Simulation summary

non-crystalline SiO₂ carrying 4.1 OH per nm² of surface, Cl atom (bonded to Zr; one of 4 alike) of intact adsorbed ZrCl4, coverage 0.69 per nm² by HSE06 ΔSCF on r2SCAN+rVV10 geometries (remark: not checked against measurements; one small patch, and a learned potential made the glass; the surface is metastable, as it has a lower form) → EB(Cl 2p3/2) − EB(Cl 2p3/2, Cl bonded to Zr in ZrCl₄ gas) -1.93 eV